DFT results

Compound; Symmetry; System; Functional; Calculated bandgap [eV]
LaCuIn3; I4mm; (100) surface, 4.5 Å film; GGA-PBEsol; 0.00
Mo2RuCu(110) surface; P4mm, no. 99; 4.5 Å film; r2SCAN meta-GGA; 0.00
ZrRu; Cmcm, no. 63; -; DFT-LDA; 0.00
Li4SrBi2(11-20) surface; R-3m, no. 166; 4.8 Å film; HSE12+SOC; 0.92